First-principles data

DFT-HSE06 run on rhombohedral Sb2Te3 in R-3m, interstitial Si, with the pure elements as reservoirs (remark: an unsure finite-size correction; a lower state may be missing; not checked against measurements) finished: formation energy with Fermi level in mid gap = 1.54 eV, most stable charge with Fermi level in mid gap = 2 e, formation energy with Fermi level at valence band top (charge +2) = 1.11 eV
r2SCAN with HSE06 band edges run on ScAl7N8 in Cm, Mo on Al's site, an ordered alloy, on the 2a site with 4 N neighbours at a mean 1.91 Å, in the growth that favours it most, with chemical potentials relative to the elements of -0.07 eV for Mo and -2.23 eV for Al (remark: the host itself is unstable; the chemical potentials are unsure; not checked against measurements) finished: formation energy with Fermi level in mid gap = 1.81 eV
rev-vdW-DF2 with HSE06 band edges run on alpha-SnO, Er replacing Sn, chemical potentials referenced to the elemental phases (remark: an unsure finite-size correction; the guest's 4f shell is frozen; not checked against measurements) finished: formation energy with Fermi level in mid gap = -3.19 eV, most stable charge with Fermi level in mid gap = 1 e
DFT-HSE06 run on B-ditantalum pentoxide, Mgᵢ, using elemental reference phases for the atomic chemical potentials (remark: a lower state may be missing; not checked against measurements) finished: formation energy with Fermi level in mid gap = -4.52 eV, most stable charge with Fermi level in mid gap = 2 e, formation energy with Fermi level at valence band top (charge +2) = -9.28 eV